DFT results

When intermetallic MnNi7 (Fm-3m) is calculated with r²SCAN+rVV10, the specific surface energy of the easiest face in its most favourable termination is 2.37 J/m² and the work function of the most stable termination of the lowest-energy surface is 4.92 eV.